Calculated properties

According to GGA-PBEsol, the (001) surface of KAl2NbO6 (C2/c) (8.5 Å film) has an E_vac − E_CBM of 3.23 eV. According to GGA-PBEsol, the (001) surface of RbHgBr3 (C2/m) (10.2 Å film) has an E_vac − E_CBM of 3.88 eV. According to DFT-LDA, the CaO2 (001) surface (No. 71) (13.7-Å-thick slab) has an E_vac − E_CBM of 2.37 eV. According to WC, the (110) surface of zinc-blende InP (F-43m) (6.2 Å film) has an E_vac − E_CBM of 4.54 eV. In experiments on it, the electron affinity is 4.38 eV (single crystal, (110) face, photoelectric threshold minus gap). According to SG4, the Pb2SSnTe2 (11-20) surface (No. 164) (8.8-Å-thick slab) has an E_vac − E_CBM of 3.55 eV. At the r2SCAN+D3(BJ)-ATM level, the (010) surface of Cd5S3SeTe (Imm2) (8.5 Å film) shows an E_vac − E_CBM of 4.11 eV. According to LAK, an ultrathin sheet of ordered W0.4Mo0.6Se2 has an E_vac − E_CBM of 3.72 eV. At the HSE level, a sheet of SnSiTe3 (P-31m) (1 layer) (remark: doubtful) shows an E_vac − E_CBM of 4.91 eV.